Calculated properties

hexagonal La2O3 [P-3m1], Hf–H defect pair (Hf(La)–H(i)), charge -1, spin 1/2, about Cs symmetry, nucleus: La with 7 O at 2.34 to 2.76 Å, 3.75 Å from the atom with the most spin by DFT-HSE06 (remark: hardly checked against measurements for such a metal; a lower, rearranged state exists; the cell is far too small for this state; the orbital term is left out, and may be large; the isotropic part lacks core polarization) => ¹³⁹La Fermi contact hyperfine coupling 17.8 MHz, anisotropic ¹³⁹La hyperfine coupling constant b (A∥ = a + 2b) 5.38 MHz